Calculated properties

Ba₂AgCuS₂F₂ in P4̄m2, #115; DFT (r2SCAN); electric field gradient V_zz at Ag 1.24 ×10²¹ V/m²; η_Q(Ag) 0.00; electric field gradient V_zz at Ba -0.35 ×10²¹ V/m²; η_Q(Ba) 0.52; magnitude of the Ba quadrupole coupling constant 2.00 MHz; max. NQR freq. (Ba) 1.04 MHz
VAl in Pmma; DFT (r2SCAN); reflectivity at 450 nm 52 %; reflectivity at 550 nm 52 %; reflectivity at 633 nm 53 %; reflectivity at 650 nm 54 %